Simulation summary

[DFT-r2SCAN] amorphous InGaZnO4 quenched at 270 K/ps, O atom (bonded to 2 In and 1 Zn; 2.94 Å from the defect) at an O vacancy holding one H (charge +1; as H on metal; the missing O was bonded to 2 In and 2 Ga; nearest metals Ga at 1.8 Å, In at 2.1 Å, Ga at 2.3 Å, In at 2.5 Å and In at 3.6 Å) (remark: not checked against measurements; a learned potential made the glass; without the cell's charged background, about 0.2 eV higher per unit of positive charge; with the core hole its sign may differ): initial-state oxygen 1s core-electron binding energy minus its mean value in the film without defects = -0.42 eV, O 1s binding energy shift in the initial-state approximation, relative to the same atom without the defect = 0.09 eV
[DFT-r2SCAN] amorphous multicomponent oxide with In, Ga and Zn cations in a mole ratio of 1:4:1, O atom (bonded to 3 Ga; 2.59 Å from the defect) at interstitial H (charge -1; as H on metal; nearest metals Ga at 1.5 Å, Zn at 1.7 Å, Ga at 2.9 Å, Ga at 3.3 Å and Ga at 3.4 Å) (remark: not checked against measurements; a learned potential made the glass; usually not the lowest form at this charge; without the cell's charged background, about 0.2 eV higher per unit of positive charge; with the core hole its sign may differ): initial-state oxygen 1s core-electron binding energy minus its mean value in the film without defects = 0.01 eV, O 1s binding energy shift in the initial-state approximation, relative to the same atom without the defect = -0.14 eV
[DFT-r2SCAN] amorphous multicomponent oxide with In, Ga and Zn cations in a mole ratio of 3:1:2, O atom (neighbours Zn at 1.90 Å (which has 4 O), Zn at 1.92 Å (4 O), Zn at 1.93 Å (4 O), In at 2.25 Å (5 O); 2.66 Å from the defect) at interstitial H (charge -1; as H on metal; nearest metals In at 1.8 Å, Ga at 2.2 Å, Zn at 2.3 Å, In at 3.1 Å and In at 3.3 Å) (remark: not checked against measurements; a learned potential made the glass; usually not the lowest form at this charge; without the cell's charged background, about 0.2 eV higher per unit of positive charge; with the core hole its sign may differ): initial-state oxygen 1s core-electron binding energy minus its mean value in the film without defects = -0.36 eV, O 1s binding energy shift in the initial-state approximation, relative to the same atom without the defect = -0.67 eV
[DFT-r2SCAN] amorphous multicomponent oxide with In, Ga and Zn cations in a mole ratio of 5:1:6, O atom (bonded to 2 In, 1 Ga and 1 Zn; 3.22 Å from the defect) at interstitial H (charge -1; as H on metal; nearest metals In at 1.9 Å, Zn at 1.9 Å, Zn at 3.0 Å, In at 3.1 Å and In at 3.3 Å) (remark: not checked against measurements; a learned potential made the glass; usually not the lowest form at this charge; without the cell's charged background, about 0.2 eV higher per unit of positive charge; with the core hole its sign may differ): initial-state oxygen 1s core-electron binding energy minus its mean value in the film without defects = 0.21 eV, O 1s binding energy shift in the initial-state approximation, relative to the same atom without the defect = -0.04 eV